First-principles data

## Zr-Fe-Rh-Ga compound ZrFeRhGa (F-43m), at 9 GPa
DFT-LDA results
DOS within ~0.2 eV of EF: 0.159 states/eV per atom
mean Fermi velocity ⟨vF⟩: 3.016 10⁵ m/s

## Cu-Al compound Cu7Al (Fm-3m)
rMS-RPBEl results
DOS within ~0.2 eV of EF: 0.265 states/eV per atom

## TaNbCo3Cu (R3m), +1.5% biaxial strain in the (0001) plane
r²SCAN+SOC results
DOS within ~0.2 eV of EF: 1.037 states/eV per atom
elastic strain energy: 7.937 meV per atom
mean in-plane stress σ∥ (positive = tensile): 6.448 GPa

## titanium monosulfide (P63/mmc), -2.4% biaxial strain in the (10-10) plane, other dimensions held
GGA-PBEsol results
remark: doubtful: the average over energy may be far from the value at the Fermi level itself, and can even change the other way
DOS within ~0.2 eV of EF: 0.540 states/eV per atom

## Rb2HgF5 (rubidium mercury fluoride) (P4/mmm)
AM05 results
DOS within ~0.2 eV of EF: 0.692 states/eV per atom

## La4PdAg3 (P4/mmm)
WC results
DOS within ~0.2 eV of EF: 1.090 states/eV per atom

## Ba2AgCuAs2 (barium silver copper arsenide) (P-6m2)
GGA-PBEsol results
DOS within ~0.2 eV of EF: 0.083 states/eV per atom

## ZrTiN2 (zirconium titanium nitride) (P-3m1)
r²SCAN+D3(BJ) results
DOS within ~0.2 eV of EF: 0.336 states/eV per atom

## LaYGaAl (Amm2)
HSE06 hybrid DFT results
DOS within ~0.2 eV of EF: 0.529 states/eV per atom
mean Fermi velocity ⟨vF⟩: 2.955 10⁵ m/s
modulus of rigidity (Hill average): 35.92 GPa
Young's modulus (Voigt–Reuss–Hill average): 88.78 GPa
polycrystalline Poisson's ratio ν (Hill average): 0.236
vL (polycrystal): 4.571 km/s

## infinite-layer SrCuO2 (P4/mmm)
r2SCAN meta-GGA results
DOS within ~0.2 eV of EF: 0.174 states/eV per atom
mean Fermi velocity ⟨vF⟩: 6.893 10⁵ m/s
free-carrier plasma energy averaged over all directions: 4.124 eV
intraband plasma energy for polarisation parallel to the basal plane: 5.043 eV
ρ × λ (directional average): 20.55 10⁻¹⁶ Ω m²
ρλ figure of merit for basal-plane transport: 13.74 10⁻¹⁶ Ω m²

## Mg-Y-In compound Mg2Y3In (P-3m1)
HSE06 hybrid DFT results
DOS within ~0.2 eV of EF: 0.639 states/eV per atom

## NiZnTe (nickel zinc telluride) (P4/nmm)
DFT-LDA results
DOS within ~0.2 eV of EF: 0.250 states/eV per atom

## SrHg2Si2 (strontium mercury silicide) (I4/mmm)
rev-vdW-DF2 results
DOS within ~0.2 eV of EF: 0.364 states/eV per atom

## CoPd5 (Cmmm)
r2SCAN meta-GGA results
DOS within ~0.2 eV of EF: 0.972 states/eV per atom
spin polarization around the Fermi energy: -45.95 %
largest atomic spin magnetic moment: 2.369 μB

## Cd4S3Se (I4/mmm), +2% uniaxial strain along [100], other dimensions held
GGA-PBEsol results
DOS within ~0.2 eV of EF: 0.178 states/eV per atom
elastic strain energy: 3.184 meV per atom
σ_uniaxial (tensile > 0): 2.414 GPa

## Ti-Ru-Cu compound Ti4RuCu (P4/mmm), on the lattice of Ti4RuAg
DFT-LDA results
DOS within ~0.2 eV of EF: 0.665 states/eV per atom

## Ni3Pb (Pm-3m)
r2SCAN meta-GGA results
DOS within ~0.2 eV of EF: 0.681 states/eV per atom
mean Fermi velocity ⟨vF⟩: 1.379 10⁵ m/s

## Mg-Sc-Ni compound Mg2Sc2Ni (I4/mmm), +1% biaxial strain in the (001) plane
OFR2 results
DOS within ~0.2 eV of EF: 0.518 states/eV per atom
elastic strain energy: 1.166 meV per atom
mean in-plane stress σ∥ (positive = tensile): 1.061 GPa

## Y-La-Cu compound Y2LaCu (P4mm)
r2SCAN meta-GGA results
DOS within ~0.2 eV of EF: 1.452 states/eV per atom
mean Fermi velocity ⟨vF⟩: 2.530 10⁵ m/s
free-carrier plasma energy averaged over all directions: 3.496 eV
intraband plasma energy for polarisation parallel to the basal plane: 3.945 eV
ωp ∥ c: 2.355 eV
ρ × λ (directional average): 12.87 10⁻¹⁶ Ω m²

## Ti-Rh-Al compound TiRhAl2 (I4/mmm), at 4.5 GPa
DFT-LDA results
DOS within ~0.2 eV of EF: 1.028 states/eV per atom
mean Fermi velocity ⟨vF⟩: 2.008 10⁵ m/s
spin polarization around the Fermi energy: 67.34 %
largest atomic spin magnetic moment: 0.893 μB

## RaN2 (radium nitride) (C2/c)
r2SCAN meta-GGA results
DOS within ~0.2 eV of EF: 0.531 states/eV per atom

## Co-Cu-Al compound CoCuAl (I4mm), -1.2% uniaxial strain along [110]
r2SCAN meta-GGA results
DOS within ~0.2 eV of EF: 0.445 states/eV per atom
mean Fermi velocity ⟨vF⟩: 4.245 10⁵ m/s
free-carrier plasma energy averaged over all directions: 4.612 eV
ρ × λ (directional average): 11.32 10⁻¹⁶ Ω m²
elastic strain energy: 1.093 meV per atom
σ_uniaxial (tensile > 0): -2.566 GPa

## Mg-Zr-Rh compound MgZr2Rh (P4mm), +1.5% uniaxial strain along [110]
GGA-PBEsol results
DOS within ~0.2 eV of EF: 0.492 states/eV per atom
mean Fermi velocity ⟨vF⟩: 4.033 10⁵ m/s
elastic strain energy: 1.698 meV per atom
σ_uniaxial (tensile > 0): 1.939 GPa

## Sn3Ge4C (P3m1), at 3 GPa
r2SCAN meta-GGA results
DOS within ~0.2 eV of EF: 0.130 states/eV per atom

## MoSnSSe3 (P3m1)
vdW-DF-cx results
DOS within ~0.2 eV of EF: 0.382 states/eV per atom

## InGa2Zn (P4/mmm)
GGA-PBEsol results
DOS within ~0.2 eV of EF: 0.398 states/eV per atom
C11: 59.61 GPa
C12: 48.39 GPa
C13: 59.06 GPa
C33: 50.83 GPa
C44: 11.70 GPa

## Ir3Ni (P-6m2)
HSE06 hybrid DFT results
DOS within ~0.2 eV of EF: 0.967 states/eV per atom
mean Fermi velocity ⟨vF⟩: 4.775 10⁵ m/s

## Hf-Mo-Cu compound Hf2MoCu (Fm-3m)
HSE06 hybrid DFT results
DOS within ~0.2 eV of EF: 0.538 states/eV per atom
mean Fermi velocity ⟨vF⟩: 5.138 10⁵ m/s

## Al-Zr-Ti compound AlZr2Ti (P4/mmm)
HSE06 hybrid DFT results
DOS within ~0.2 eV of EF: 0.883 states/eV per atom
mean Fermi velocity ⟨vF⟩: 3.761 10⁵ m/s

## Cu-Bi compound Cu4Bi (I4/m)
GGA-PBEsol results
DOS within ~0.2 eV of EF: 0.310 states/eV per atom
C11: 138.3 GPa
C12: 74.77 GPa
C13: 108.1 GPa
C33: 118.1 GPa
C44: 32.47 GPa

## ZnHf4InC2 (zinc hafnium indium carbide) (P-6m2), on the lattice of MgHf4InC2
DFT-LDA results
DOS within ~0.2 eV of EF: 0.514 states/eV per atom

## Mo-Cr-Mn compound Mo2CrMn3 (R-3m), +1% biaxial strain in the (0001) plane, other dimensions held
MS-PBEl results
DOS within ~0.2 eV of EF: 1.333 states/eV per atom
elastic strain energy: 3.749 meV per atom
mean in-plane stress σ∥ (positive = tensile): 5.940 GPa